{"compound": "CaOBr", "space_group": "C2/m", "system": "atomically thin sheet, thickness of 3 layers", "method": "HSE06+D3", "IP [eV]": 8.30}
{"compound": "AlGa₂In₂N₅ (100)", "space_group": "C2", "system": "film thickness 7.4 Å", "method": "PBEsol", "IP [eV]": 4.26}
{"compound": "AgNiCaGe (101)", "space_group": "P4/nmm", "system": "film thickness 11.0 Å", "method": "optB86b-vdW", "work function Φ [eV]": 3.56}
{"compound": "TiZr₂GeO₈ (100)", "space_group": "Imm2", "system": "film thickness 9.9 Å", "method": "LDA", "CBM depth below vacuum [eV]": 5.66}
{"compound": "TaAs (tantalum arsenide)", "space_group": "P6₃/mmc", "system": "(101̄0) facet, film thickness 17.3 Å", "method": "LDA", "theoretical band-gap energy [eV]": 0.00}
{"compound": "SrCa2N2", "space_group": "P-3m1", "method": "PBEsol", "lowest zone-center optical phonon frequency (negative if imaginary) [cm^-1]": 81.25, "average high-frequency dielectric constant": 6.173, "static refractive index n(0) averaged over directions": 2.485}
{"compound": "Rb₅H₃Cl₂ (010)", "space_group": "C2/m", "system": "film thickness 8.7 Å", "method": "HSE06", "remark": "doubtful: the cells may differ in a second way, such as a distortion that only some of them made, so their differences needn't come from the stated change", "theoretical minimum direct band gap [eV]": 3.560}
{"compound": "CuBC₄N₄ (copper(I) tetracyanoborate)", "space_group": "P4̄3m", "system": "Rh(Cu), site fraction 1/4", "method": "r2SCAN", "theoretical width of the largest electronic gap close to EF [eV]": 2.593, "theoretical ε(lowest unoccupied) − ε(highest occupied) [eV]": 2.593}